First-principles data

When the nitrogen-vacancy pair (N_O–V_O) in corundum (aluminium oxide) (charge 0, spin 1/2, about C1 symmetry, nucleus: Al with 5 O at 1.84 to 1.94 Å, 3.39 Å from the atom with the most spin) is calculated with HSE06 (remark: the isotropic part lacks core polarization), the a_iso(²⁷Al) is 181 MHz and the ²⁷Al dipolar hyperfine coupling b (A_∥ = a_iso + 2b) is 14.1 MHz.

When Al(acac)Cl* + Cl* formation from Al(acac)Cl2* at the Al/Ir-terminated (110) facet of IrAl (acac: acetylacetonate) is calculated with optB88-vdW//rev-vdW-DF2 (remark: the same calculation in rev-vdW-DF2 missed its lab check), the activation energy from the adsorbed reactant is 0.40 eV and the E_TS − E(gas-phase reactant) is -1.38 eV.

When Os on Ga's site in InGaZnO4 (space group P2/m) (with its cations ordered, net spin 2 μB at charge +1 and 3 μB at charge 0) is calculated with HISS, the generalised configuration coordinate offset ΔQ between the +1 and 0 charge states is 2.60 amu^½ Å and the max. atomic displacement, +1/0 is 0.21 angstrom.

When Si–O bond cleavage in SiH(OH)2–OSiH3 (hydrogen silsesquioxane cluster model) by HF with H3O⁺ in aqueous solution (reactants plus 3 explicit H2O, preformed etchant complex conc. 1 M, associative mechanism) is calculated with LC-ωPBE-D3(BJ)/SMD//B3LYP-D4 (remark: this method missed its lab check; in ωB97M-V/SMD it lies below a neighboring minimum, so is no barrier from that side), the Gibbs energy ΔG of the Si–O bond-breaking transition state TS3 at 25 °C referenced to infinitely separated reactants is 39.8 kJ mol⁻¹.

When MoO2Cl2 adsorbed on bare W(110) (coverage 0.88 per nm², intact) is calculated with RPA@PBEsol//r2SCAN+rVV10 (remark: not checked against measurements; the RPA's k-mesh may be too coarse; partly dissociated, with a bond stretched by over 18%; at best metastable, as a reacted form is lower in r2SCAN+rVV10), the adsorbate binding energy E_b (more negative = stronger binding) is -4.85 eV.

When polar orthorhombic (Pca21) Hf0.5Zr0.5O2 with Gd on 6.25% of the cation sites and compensating vacancies on 1.56% of the O sites ((001) film at -3% biaxial strain, one quasi-random Hf15Zr15Gd2O63 cell, uniform polarization reversal with the polar and spacer layers swapping roles) is calculated with r2SCAN+rVV10 (remark: this method missed its lab check; real films switch at far lower fields), the homogeneous-switching coercive field from the path's steepest slope, forward is 11.5 MV/cm and the ideal coercive field from the steepest point of the switching energy profile, backward is 7.8 MV/cm.

We ran HISS on one Cl atom replacing one O atom in amorphous In-Ga oxide (In:Ga atomic ratio 1:1) (O site, originally CN = 3 with r(O–Ga) = 1.85, 1.88, 2.04 Å) (remark: a learned potential made the glass; not checked against measurements; one site in one model; the ion has left its site, so it's more like an interstitial near a neutral vacancy; includes a lasting rearrangement of the glass) and found that its E_c − ε(+1/−1) is -0.65 eV.

We ran HISS on the hafnium-vacancy pair (Hf_Si–V_O) in alpha-quartz silicon dioxide (space group P3_221, no. 154) (total spin moment of 0 μB in the +2 charge state and 1 μB in the +1 charge state, with a metastable structure in the +2 charge state) (remark: one charge is never the lowest (negative U); such values missed their lab check) and found that its relaxation energy in charge state +2, from the equilibrium geometry of charge state +1 is 4.04 eV and its relaxation energy in charge state +1, from the equilibrium geometry of charge state +2 is 1.95 eV.

When a freestanding ZrO2 membrane with (011) faces and 8 cation layers, derived from the polar oIII polymorph (Pca2_1) (polar axis: c, biaxial strain: +1.5%, adsorbates: none, face labels: by as-cut polarization) is calculated with r2SCAN+rVV10 (remark: this method missed its lab check; the film left that phase as it relaxed, and what it became depends on the search), the cation layer 7–8 spacing change vs. bulk (layer 1 at the positive polar face) is -39.2 %.

When the isolated neutral Pd–Sn diatomic system (lowest-energy state found, zero impact parameter, as a function of c.m. collision energy) is calculated with scalar-relativistic ωB97M-V (remark: not checked against measurements), the distance of closest approach at 1000 eV is 0.712 angstrom and the distance of closest approach at 3000 eV is 0.515 angstrom.

We ran r2SCAN on Cu (space group Fm-3m) (under a constant hydrostatic pressure of 8 GPa, in tension along [100], other stresses relaxed, stress and strain counted from the hydrostatic state) (remark: past the first instability in r2SCAN) and found that its true stress at 25% tensile strain is 30.4 GPa, its true stress at 27.5% tensile strain is 32.2 GPa, its true stress at 30% tensile strain is 33.6 GPa, its true stress at 32.5% tensile strain is 34.7 GPa, its true stress at 35% tensile strain is 35.4 GPa and its true stress at 37.5% tensile strain is 35.8 GPa.

When a Zn atom (bonded to 4 O; 3.02 Å from the defect) at interstitial H (charge +1; as a hydroxyl; nearest metals Ga at 2.4 Å, Ga at 2.6 Å, Zn at 2.6 Å, Zn at 2.6 Å and Zn at 2.6 Å) in amorphous gallium zinc oxide with an atomic Ga:Zn ratio of 1:1 is calculated with r2SCAN (remark: not checked against measurements; a learned potential made the glass; includes a lasting rearrangement of the glass; without the cell's charged background, about 0.2 eV higher per unit of positive charge; with the core hole its sign may differ), the ΔE_B(Zn 1s, initial state) with respect to the pristine-film Zn average is -0.12 eV and the initial-state Zn 1s core-level binding energy shift relative to the same atom in the defect-free structure is 0.07 eV.

We ran r2SCAN ΔSCF on the silicon-tin pair (Si_Hf–Sn_Hf) in monoclinic hafnium dioxide (charge 0, atom: Sn with 6 O at 2.00 to 2.12 Å, part of the defect) (remark: such values missed their lab check, which had only other elements) and found that its Sn 3d BE shift referenced to the tin-on-hafnium defect with charge 0 is 0.05 eV, its initial-state contribution to the Sn 3d core-level shift relative to substitutional Sn on the Hf site in charge state 0 is -0.01 eV and its Sn 3d XPS shift due to final-state effects (referenced to tin substituting for hafnium in the 0 charge state) is 0.06 eV.

We ran HSE06-D3(BJ)//r2SCAN+rVV10 on the etch step (*N)3SiF + H2O(g) → (*N)2SiF(OH) + *NH (H2O breaking the Si-N back bond) on amorphous Si3N4 surface bearing 4.3 fluorine atoms and 4.3 NH groups per square nanometer (reacting Si: initial d(Si-F) = 1.58 Å, d(Si-N) = 1.73, 1.77, 1.80 Å, 1.80 Å bond broken, 1.16 nm² supercell) (remark: its edge-sharing tetrahedra may be unusually reactive; one patch of a glass that a learned potential made; one site of one small amorphous model; the surface is metastable, as it has a lower form) and found that its calculated band gap of the thin slab with adsorbed products, including surface states is 5.03 eV.

We ran transition-state theory on ωB97M(2)//PBE0-D3(BJ) with Lindemann falloff on the gas-phase reaction Al(CH3)ClI → AlI + CH3Cl (remark: the same calculation in ωB97M-V missed its lab check on main-group rates; the program warned about an electronic state) and found that its log10 of the rate coefficient in s⁻¹ at 300 °C with N2 as bath gas at 100 Pa is -26.3.

We ran PBEsol ΔSCF on r2SCAN+rVV10 geometries on an F atom (bonded to Hf, and to Ru of the surface; one of 2 alike) of intact adsorbed HfF4 on Ru(0001) with one hcp-bound O atom per four top-layer Ru atoms (2×2 periodicity) (θ = 0.99 nm⁻²) (remark: its lab check passed, but had no case like this) and found that its F 1s binding energy (referenced to the Fermi level, calibrated to one measured line) is 684.03 eV.

When an In atom (bonded to 6 O; 3.97 Å from the defect) at an O vacancy holding one H (charge -1; as H on metal; the missing O was bonded to 1 In and 2 Zn; nearest metals Zn at 1.9 Å, Zn at 2.2 Å, In at 2.4 Å, In at 2.8 Å and Zn at 3.1 Å) in amorphous In-Ga-Zn oxide (In:Ga:Zn = 2:1:3) is calculated with HSE06 on r2SCAN geometries (remark: such values missed their lab check, which had only other elements; a learned potential made the glass; it may ionize in a larger cell; metals trap two of the electrons, and in HSE06 such forms are almost never as stable as charge +1), the ¹¹⁵In quadrupole coupling C_Q (eQV_zz/h) is 211 MHz.

When the cleavage of the Si-O bond in the hydrogen silsesquioxane model cluster SiH(OH)2-OSiH3 by aqueous HF2⁻ (3 added explicit waters, c(etchant) = 1 mol/L, along the associative path) is calculated with PBE0-D3(BJ)/SMD//B3LYP-D4 (remark: this method missed its lab check), the Gibbs energy change ΔG for forming the prereaction complex from the separated reactants at 25 °C is 7.4 kJ mol⁻¹, the G(TS1) − G(separated reactants) for Si–F formation at 25 °C is 41.4 kJ mol⁻¹, the G_rel of the intermediate (adduct, 25 °C, separated reactants as reference) is 28.7 kJ mol⁻¹, the free-energy change from the separated reactants to the second transition state (Si–O bond scission accompanied by hydrogen transfer) at 25 °C is 35.3 kJ mol⁻¹ and the G_rel of the product complex (25 °C, reference: infinitely separated reactants) is 5.6 kJ mol⁻¹.

When Er on W's site in 2H-WS2 (space group P63/mmc) (with the pure elements as reservoirs) is calculated with HSE06 (remark: a hybrid suits this metal reservoir poorly; the guest's 4f shell is frozen; not checked against measurements), the E_form (E_F at midgap) is 0.21 eV, the stable charge state q at midgap E_F is -1 e, the defect formation energy of the -1 charge state for E_F at the valence band edge is 1.00 eV, the defect formation energy of the -2 charge state for E_F at the valence band edge is 1.95 eV and the defect formation energy of the -3 charge state for E_F at the valence band edge is 3.53 eV.

When a regular Hf-O bond near the interface of amorphous HfO2 on amorphous InGa3Zn2O8 (3.0 Å into the amorphous HfO2 from interface 1, total charge 0, reaction: Hf-O + H2O → Hf-OH + H-O) is calculated with r2SCAN + transition-state theory with a kT/h prefactor (remark: one path at one site in one model; a route with other bond changes is lower; may include a change elsewhere in the stack; the products have a lower arrangement; not checked against measurements), the decadic logarithm of the ZPVE-corrected rate constant of the reverse reaction in s⁻¹ at 125 °C is 2.7 and the decadic logarithm of the ZPVE-corrected rate constant of the reverse reaction in s⁻¹ at 400 °C is 7.1.

We ran r2SCAN-D4//ωB97X-D3(BJ) on electron-impact ion-pair formation from gas-phase Co(SiCl3)(CO)4 producing Co(SiCl3)(CO)3⁻ and CO⁺ (remark: not checked against measurements; the double hybrid and the other functionals disagree) and found that its thermodynamic energy threshold E_thr at 0 K is 12.53 eV.

We ran LDA on oxygen-deficient HfO2 in the antipolar Pbca phase, with 3.12% of oxygen sites empty and no charge compensation (coherent with the polar phase's (001) plane at 0% biaxial strain, in its own energetically preferred orientation, Hf32O62 simulation cell) (remark: not checked against measurements) and found that its shortest cell edge in the pseudocubic setting is 4.947 angstrom, its second-longest pseudocubic lattice parameter is 4.974 angstrom and its longest pseudocubic axis is 5.182 angstrom.

We ran RPBE + a wind-force scattering model on the Zn solute–vacancy exchange jump into a neighboring Ir site of iridium (Ir) (space group Fm-3m, no. 225) (jump vector (0, 0.5, 0.5) in fractional coordinates, jump length 2.72 Å) (remark: the same calculation in r2SCAN missed its lab check; its sign is often wrong in transition metals) and found that its K (= Z*_w·ρ, j ∥ jump direction, negative along the electron flow) is 30 micro-ohm cm.

We ran r2SCAN+rVV10 on a metal–ferroelectric–metal stack (P4mm PbTiO3 (001) film, RuAl (001) electrodes with Ru termination, short-circuited) (17 cation-containing layers, PbO facing the electrodes, RuAl of CsCl type strained into registry with the film, atomically abrupt, monodomain) (remark: not checked against measurements) and found that its average out-of-plane polar cation–anion displacement in the bulk is 0.41 angstrom.

When the gas-phase dissociative electron attachment e⁻ + Ni(CO)2(NMe3) → Ni(CO)2⁻ + NMe3 is calculated with B2GP-PLYP-D3(BJ)//ωB97X-D3(BJ) (remark: not checked against measurements; the double hybrid and the other functionals disagree; spin-contaminated), the thermodynamic energy threshold E_thr at 0 K is 2.69 eV.

We ran binary-encounter-Bethe (BEB) theory on Hartree-Fock orbitals with an ωB97M-V threshold on gaseous Al(SiMe3)Cl (name: chloro(trimethylsilyl)aluminium) (remark: not checked against measurements) and found that its maximum of the total ionization cross section σ_ion(E) for electron collisions is 18.7 Å² and its electron ionization (EI) cross-section peak energy is 64 eV.

We ran scalar-relativistic CCSD(T) on the isolated neutral B–Cs diatomic system (lowest-energy state found, zero impact parameter, as a function of c.m. collision energy) (remark: not checked against measurements; the basis may hold a barely bound electron too tightly) and found that its distance of closest approach at 1000 eV is 0.4161 angstrom.

We ran PBEsol ΔSCF on r2SCAN+rVV10 geometries on a C atom (in C8H13Pt; bonded to 3 H and C) of reacted Pt(MeCp)Me3 (split into C8H13Pt (on Si) and CH3 (on Si)) on NiSi(010) (clean surface, Pnma indexing, b = shortest axis) (θ = 0.89 nm⁻²) (remark: its lab check passed, but had no case like this; the thin slab distorts; the surface is metastable, as it has a lower form; other products may be lower; the hole is probably overscreened in this small cell; a charge-transfer final state, so the main line may lie higher) and found that its C 1s binding energy (referenced to the Fermi level, calibrated to one measured line) is 285.79 eV.

We ran rev-vdW-DF2 on the reaction CO2* → CO* + O* on Si-terminated NiSi2(111) and found that its C–O distance in the transition state, breaking bond is 2.02 angstrom, its magnitude of the imaginary vibrational wavenumber at the saddle point, slab kept rigid is 69 cm^-1, its net adsorbate charge at the transition state from Bader analysis is -1.57 e and its ΔZPE‡ (forward) is -0.05 eV.

We ran LAK on r2SCAN geometries on an O atom (bonded to 1 In, 1 Ga and 1 Zn; 2.47 Å from the defect) at an O vacancy (charge 0; the missing O was bonded to 2 In and 2 Zn; nearest metals Zn at 1.8 Å, In at 1.9 Å, Zn at 2.2 Å, In at 2.5 Å and In at 2.9 Å) in amorphous In-Ga-Zn oxide (In:Ga:Zn = 2:1:2) (remark: such values missed their lab check; a learned potential made the glass; it may ionize in a larger cell) and found that its ¹⁷O quadrupole coupling constant (C_Q) is -2.38 MHz.

We ran PBE0-D3(BJ) on r2SCAN+rVV10 geometries on one Ar atom in a-SiCN:H with 39 at.% H (modeled as Si36N22C28H54) (diffusion bottleneck in a single cell, its center 2.02 Å from the closest atom of the guest-free glass, closest contact d(Ar–H) = 2.22 Å) (remark: not checked against measurements; the glass is a bond-switching model) and found that its E_TS − E_gas for permeation (TS: highest point of the easiest path through the glass, gas: free-gas reference state) is 0.54 eV and its migration barrier from the lowest-energy site to the highest saddle point on the most favorable path through the glass is 0.63 eV.

When diffusion of interstitial carbon in titanium (Ti) (space group P6_3/mmc, no. 194) (highest TS for 2D diffusion in the (001) plane, C coordination: 6 Ti) is calculated with r2SCAN, the lower C vibrational frequency ħω normal to the jump path in a rigid host lattice is 62 meV and the energy ħω of the higher of the two C modes transverse to the diffusion path (frozen lattice) is 80 meV.